Calculated properties

formula & space group & case & functional & remark & result \\
\hline
YSiGeNbO8 & I-4m2 & - & r²SCAN & - & theoretical energy band gap 3.27 eV \\
ordered SrHf$_{0.5}$Ti$_{0.5}$O$_3$ & Amm2 & under biaxial strain of -2.4% in the (001) plane & GGA-PBEsol & doubtful & harmonic average of the effective mass of holes over crystal directions 1.481 mₑ; elastic strain energy 16.36 meV/atom \\
W2Mo3N5 & P-6m2 & - & PET-MAD-S 1.6 (machine-learned potential) & - & average volume per atom 10.1 Å³/atom \\
LiMgH2 & P4/mmm & - & MACE-MPA-0 (machine-learned potential) & - & lowest optical-branch frequency at the BZ center (negative for an imaginary mode) -286.8 cm⁻¹ \\